Computed values

Calculations on HfGeSe in P4/nmm, No. 129 with DFT-PBEsol (remark: without LO-TO splitting) yield a highest optical phonon frequency at Γ of 220 cm-1.